Formula & Symmetry & Case & Method & Remark & Result \\
\hline
N diffusion along the Σ13 (31-40)[0001] symmetric tilt grain boundary in hcp Ru & - & - & RPBE & the same calculation in r2SCAN missed its lab check & energy penalty for substitutional occupancy by N relative to its most stable state there 0.85 eV; excess energy of N on an interstitial site over the most favorable N configuration there 0.00 eV \\
monoclinic hafnium oxide & - & Ca–F complex ($\mathrm{Ca_{Hf}}$–$\mathrm{F_{i}}$), net spin 1 μB at charge -2 and 0 μB at charge -3, in a metastable form at charge -3 & DD-r2SCAN & one charge is never the lowest (negative U); such barriers missed their lab check, and real ones can be far lower & classical barrier for electron capture at charge state -2 (configuration-coordinate diagram) 0.45 eV; nonradiative electron capture barrier in the Marcus approximation, charge state -2 before capture 0.62 eV \\
a-InGaO (In:Ga = 1:2) & - & O atom (bonded to 1 In and 3 Ga at 1.91 to 2.16 Å), defect-free, quenched sample 7 & HSE06 on r2SCAN geometries & such values missed their lab check; a learned potential made the glass & ¹⁷O quadrupolar coupling constant C_Q -3.43 MHz \\
a-InGaZnO (In:Ga:Zn = 1:3:6) & - & Zn atom (bonded to 4 O; 3.46 Å from the defect) at an O vacancy (charge 0; the missing O was bonded to 1 Ga and 3 Zn; nearest metals Ga at 1.4 Å, Zn at 1.7 Å, Zn at 1.8 Å, Zn at 2.5 Å and Zn at 3.5 Å) & LAK on r2SCAN geometries & such values missed their lab check; a learned potential made the glass & ⁶⁷Zn quadrupole coupling constant (C_Q) 18.6 MHz \\
InAl$_{3}$P$_{4}$ & P$\bar{4}$3m & Be incorporated on the In sublattice (BeIn), an ordered alloy, in the growth that favours it most, with chemical potentials relative to the elements of -0.23 eV for Be and -0.27 eV for In & r2SCAN with HSE06 band edges & not checked against measurements & formation energy at the VBM for charge state +1 1.56 eV; formation energy at the VBM for charge state -1 1.50 eV; midgap formation energy 0.30 eV \\
uncoated TiN(100) substrate & - & ordered monolayer of the alcohol C8H18O (R-OH → RO* + ½ H2, R = octyl), 3.2 molecules per nm², 2 per cell & BEEF-vdW on rev-vdW-DF2 geometries & not checked against measurements & energy of reaction per attached molecule starting from the unfunctionalised substrate and the gas (negative if downhill) -1.59 eV; bare-surface work function Φ$_{0}$ 3.15 eV \\
Re at the Σ5 (210)[001] symmetric tilt grain boundary in bcc W & - & one solute atom per 0.90 nm² & RPBE & only its sign in r2SCAN was checked against measurements & Rice-Wang change in work of separation per solute atom, solute at its most stable site on either fracture surface (negative if embrittling) 0.05 eV \\
silyl-transfer reaction CuI + SiHCl$_{3}$ → Cu(SiCl$_{3}$) + HI in the gas phase & - & - & ωB97X-D3(BJ) & - & length of the reacting Cu–I bond in the first reactant 2.37 Å; Mayer bond order in reactant 1 of the Cu–I bond involved in the reaction 1.04; q(Cu) (Hirshfeld, reactant 1) 0.36 e; separation between the H and Si atoms of the second reactant's reacting bond 1.47 Å; second-reactant Mayer bond order for the H–Si bond that undergoes reaction 0.94 \\
(111) face of bare platinum & - & ordered monolayer of the carboxylic acid C13H23F3O2 (R-COOH → RCOO* + ½ H2, R = 12,12,12-trifluorododecyl), 5 molecules per nm², 1 per cell & rev-vdW-DF2 & not checked against measurements & energy of reaction per attached molecule starting from the unfunctionalised substrate and the gas (negative if downhill) -1.16 eV; area-normalized reaction energy with respect to the uncoated substrate and the vapor (negative values favorable) -5.8 eV/nm²; bare-surface work function Φ$_{0}$ 5.98 eV \\
bare Si(100) p(2x2) slab with tilted dimers & - & one impact of a neutral 25 eV Ar atom, incident at 75° from the normal, on a line that passes 0.90 Å from Si at the top and 1.96 Å from Si 0.7 Å below the top, slab at 0 K, depths below the host's highest atom, negative above it & r2SCAN molecular dynamics & one trajectory, not a mean & distance of the incident particle from the nearest target atom 1.2 fs into the simulation 3.81 Å; distance of the incident particle from the nearest target atom 7.1 fs into the simulation 3.38 Å; distance of the incident particle from the nearest target atom 13 fs into the simulation 3.02 Å; distance of the incident particle from the nearest target atom 19 fs into the simulation 2.80 Å; distance of the incident particle from the nearest target atom 25 fs into the simulation 2.73 Å; distance of the incident particle from the nearest target atom 31 fs into the simulation 2.84 Å \\
amorphous In-Ga-Zn oxide (In:Ga:Zn = 4:1:1) & - & O atom (neighbours In at 2.10 Å (which has 4 O), Zn at 2.13 Å (5 O), In at 2.27 Å (6 O), In at 2.29 Å (4 O); 3.31 Å from the defect) at an O vacancy with one H 3.5 Å away (charge 0; as H on metal; the missing O was bonded to 2 In, 1 Ga and 1 Zn; the metals nearest to the vacant site are Zn at 1.9 Å, In at 1.9 Å, Zn at 2.7 Å, In at 2.7 Å and In at 3.5 Å) & HSE06 on r2SCAN geometries & not checked against measurements; a learned potential made the glass; it may ionize in a larger cell; this form is never the stable one in HSE06 & ¹⁷O Fermi contact term -69.1 MHz; ¹⁷O hyperfine tensor eigenvalue closest to zero -59.0 MHz; principal ¹⁷O hyperfine coupling constant of intermediate magnitude -59.2 MHz; ¹⁷O hyperfine coupling A$_{zz}$ (largest-magnitude principal value) -89.2 MHz \\
reaction Ni(tmeda)(C$_{2}$H$_{5}$)Cl* + H* → Ni(tmeda)Cl* + C$_{2}$H$_{6}$* on Ni(111) & - & tmeda: tetramethylethylenediamine & optB88-vdW//rev-vdW-DF2 & this method puts whole depositions too far uphill & reaction energy at infinite separation of the adsorbed species -0.90 eV \\
NH$_{2}$-functionalized (101) face of α-cristobalite SiO$_{2}$ (4.9 groups/nm²) & - & band of the free N-H stretch of weakly hydrogen-bonded NH2 bonded to Hf and Si (one mode per cell) at the reacting site after the step N-H* + HfCl4 → N-HfCl3* + HCl, 1.6 nm² cell & r2SCAN+rVV10 & one of several forms of this termination; the product may have lower forms & mean bond length ⟨r⟩ of the stretching bonds 1.015 Å; axial component of the bond's Cartesian interatomic force constant 40.7 eV/Å² \\
a-GeSe$_{2}$ & - & reaction Ge-Se + H2S → Ge-SH + H-Se of one molecule with one Ge-Se bond, mean over 3 typical bonds & r2SCAN on r2SCAN+rVV10 geometries & barely checked against measurements; a learned potential made the glass; probably about 0.2 eV too low, to judge by coupled cluster on molecules; at some sites it includes a lasting rearrangement of the glass & transition-state energy relative to the gas-phase molecule and pristine glass 1.53 eV \\
the gas-phase silylation MoF5 + Si2H6 → Mo(SiH3)F4 + SiH3F & - & - & ωB97X-D3(BJ) & - & ΔS of reaction at 1 bar and 298 K 3.9 J/(mol K) \\
wurtzite aluminum nitride & P6$_{3}$mc & Ir incorporated on the Al sublattice (IrAl), charge 0, spin 1, about C3v symmetry, nucleus: Al with 4 N at 1.88 to 1.91 Å, 2.96 Å from the atom with the most spin, mean of 3 alike & PBEsol on HSE06 geometries & - & ²⁷Al C$_{Q}$ -2.44 MHz; spin density integrated over the atom's Voronoi cell 0.003 electrons \\